formula & symmetry & system & method & remark & E$_{f}$ [eV/atom] \\
\hline
monoclinic NbAs$_{2}$ & C2/m & starting from the C2 structure & GGA-PBEsol & - & -0.60 \\
Cd4Sb2Se & I4/mmm & - & HSE06 & - & 0.08 \\
rhombohedral Al$_{5}$In$_{2}$As$_{6}$P & R3m & - & r²SCAN & - & -0.55 \\
trigonal SnCdPbS$_{3}$ & P3m1 & - & HSE06 & doubtful: it includes the strain energy of another functional's geometry & -0.47 \\
tetragonal Fe$_{5}$Si & P4/mmm & - & r²SCAN & - & -0.10 \\
K2NaSmCl6 & Fm-3m & - & PET-OMat-S (machine-learned potential) & - & -2.22 \\
rhombohedral ordered Mg$_{0.25}$Hg$_{0.5}$Zn$_{0.25}$Te & R3m & R3m ordering, 30% unlike pairs & PET-MAD-S 1.6+D3(BJ) (machine-learned potential) & - & -0.49 \\
orthorhombic Au$_{3}$Ta & Pmmn & - & OFR2 & - & -0.04 \\